First-principles data

compound  space group  system  theory  remark  result
rhombohedral Ba2LaRuO6  R-3  neutral Co in an interstitial position, simulation box of 30 atoms  r²SCAN  not the ground state  cell spin magnetic moment 8 μB; largest atomic spin magnetic moment 1.554 μB
orthorhombic Bi2S2Se  Immm  -  TM  doubtful: it includes the strain energy of another functional's geometry  formation energy -0.37 eV atom⁻¹
rhombohedral Cu2SnCl6  R3  -  SevenNet-l3i5+D3(BJ) (machine-learned potential)  -  formation energy -0.80 eV atom⁻¹
orthorhombic GaAlNAs(100) slab  Pmn21  t_film = 6.9 Å  HISS  -  electron affinity χ 3.39 eV
SrCuIn3  I4mm  Ba substituting for Sr, 1 in 5  GGA-PBEsol  -  substitution energy -0.11 eV
orthorhombic Sc3Hf4Zr4(001) slab  Immm  t_film = 17.4 Å  r²SCAN  -  work function Φ 3.35 eV
tetragonal Zr2Pt3NiSi4  P-4m2  neutral Si vacancy defect (site 2 of 3), simulation box of 40 atoms  HSE  -  electronic density of states near the Fermi level (within about 0.4 eV) 0.346 states/eV per atom
orthorhombic TlFeBr3  Pnma  -  r2SCAN+rVV10  -  magnetic moment per atom 0.80 μB per atom
Mg2Ir5ZnB2  P4/mbm  neutral B vacancy, 40-atom cell  r²SCAN  -  electronic density of states near the Fermi level (within about 0.4 eV) 0.438 states/eV per atom
hexagonal InBiO2(10-10) slab  P63/mmc  t_film = 11.6 Å  r²SCAN  -  average distance from each atom to its closest neighbor 2.218 Å; separation of the film's two opposite outermost atomic planes 10.62 Å; minimum nearest-neighbour distance 2.112 Å
Hg5O4Br2  Ibam  Zn substituting for Hg (site 1 of 3), 1 in 20  HSE12+SOC  -  computed maximum bandgap in the neighbourhood of the Fermi energy 1.728 eV; computed ε(lowest unoccupied) − ε(highest occupied) 1.728 eV
LuB2C  Pbam  -  r²SCAN  -  V/N 10.1 A^3/atom
CsAcSSe  R3m  (11-20) surface, 4.5 Å film  HSE  -  IP 5.14 eV
trigonal Sc3Cu2Zn  P-3m1  neutral Sc vacancy defect (next to 4 Cu and 4 Zn), supercell size: 36 atoms, reference: pure elements  GGA-PBEsol  -  formation energy 2.15 eV
rhombohedral La3BiO6  R-3  substitutional S impurity at the O site (site 2 of 2), site fraction 1/24  BEEF-vdW  -  computed maximum bandgap in the neighbourhood of the Fermi energy 3.015 eV; computed ε(lowest unoccupied) − ε(highest occupied) 3.015 eV
Mg2Si  Fm-3m  Ir substituting for Mg, 1 in 32  GGA-PBEsol  doubtful: the moment doesn't fit the electron count, so bands are partly filled on this k-mesh  cell spin magnetic moment 0.773 μB; largest atomic spin magnetic moment 0.182 μB
monoclinic K2Mn3S4  P2/c  neutral H in an interstitial position, simulation box of 36 atoms  r2SCAN+rVV10  not the ground state  computed maximum bandgap in the neighbourhood of the Fermi energy 1.041 eV; computed ε(lowest unoccupied) − ε(highest occupied) 1.041 eV
tetragonal Ba5Sr4Mg  P4/mmm  -  HSE  -  electronic density of states near the Fermi level (within about 0.2 eV) 0.984 states/eV per atom
tetragonal SrMnSi(100) slab  P4/nmm  t_film = 5.9 Å  GGA-PBEsol  -  computed VBM–CBM gap 0.00 eV
triclinic Sr5PtAg2  P-1  substitutional Pd impurity at the Pt site, site fraction 1/4  r²SCAN  -  electronic density of states near the Fermi level (within about 0.4 eV) 0.581 states/eV per atom
hexagonal Ni7Cu2(10-10) slab  P-62m  t_film = 17.6 Å  HSE  -  magnetic moment per atom 0.63 μB per atom
Ba4CaTe5  -  (11-20) film, approximately 10 Å thick, {110} in cubic notation, with strontium replacing the outermost barium  HSE  -  computed direct band gap 2.475 eV
monoclinic BaWO4  C2/c  substitutional Ir impurity at the W site, site fraction 1/4  r²SCAN  -  cell spin magnetic moment 1 μB; largest atomic spin magnetic moment 0.384 μB
orthorhombic Ti5Ru6Al  Immm  neutral C in an interstitial position, supercell size: 24 atoms, reference: pure elements  optB88-vdW  doubtful: it includes the strain energy of another functional's geometry  formation energy 2.15 eV